WC predicts that FePd₃Ni₄ (I4/mmm) has a net magnetic moment of 0.8 μB per atom.